Computed values

According to HSE06@PBE, Mg<sub>2</sub>AsI (space group R3m) (+3% uniaxial strain along [11-20], other dimensions held) has a theoretical VBM–CBM gap of 1.38 eV. According to r2SCAN+rVV10, Sb<sub>2</sub>Se<sub>2</sub>Te (space group R-3m) (+1% biaxial strain in the (0001) plane) has a theoretical VBM–CBM gap of 0.51 eV. At the HSE06@PBE level, InAlO<sub>3</sub> (space group R32) (-1% biaxial strain in the (10-10) plane) shows a theoretical VBM–CBM gap of 4.27 eV. At the rev-vdW-DF2 level, AlBN<sub>2</sub> (space group P-6m2) shows a theoretical VBM–CBM gap of 2.20 eV.